1. Ga6 Pd1 Y1 (space group P4/mmm, tetragonal): r2SCAN (remark: doubtful) density of states N(E) averaged over approximately E_F ± 0.2 eV 0.255 states/eV per atom